Simulation summary

With r²SCAN, we obtain for monoclinic lanthanum ruthenium carbide (La8Ru2C) (C2/m, No. 12) a net magnetization of 0.02 μB per atom.

With r²SCAN, we obtain for hexagonal scandium gold zinc carbide (Sc4AuZnC2) (P-6m2, No. 187) a net magnetization of 0.03 μB per atom.

With r²SCAN, we obtain for orthorhombic V-Fe-Pd compound VFe2Pd5 (Pbam, No. 55) a net magnetization of 0.63 μB per atom.

With r2SCAN+U, we obtain for triclinic lithium iron chromium oxide (Li4FeCrO6) (P1, No. 1) a net magnetization of 0.00 μB per atom.

Calculations on tetragonal SnMnGeO6 (P4_2nm, No. 102) with r2SCAN+U yield a net magnetization of 0.33 μB per atom.

Calculations on Sc5Te2 (Cmcm) with r²SCAN yield a net magnetization of 0.16 μB per atom.

With r²SCAN, we obtain for Co2RhPt (I4/mmm) a net magnetization of 1.41 μB per atom.

Calculations on triclinic FeHgHF6 (P1, No. 1) with r2SCAN+U yield a net magnetization of 0.00 μB per atom.